Mo(N(CH3)2) adsorbed on Si-terminated hexagonal MoSi2(10-11) was studied in rev-vdW-DF2, where its shortest bond from adsorbate Mo to surface Si equals 2.33 Å, its shortest bond from adsorbate Mo to surface Mo equals 2.65 Å, its Mo-N bond length within the adsorbate equals 1.95 Å and its C-N bond length within the adsorbate equals 1.45 Å.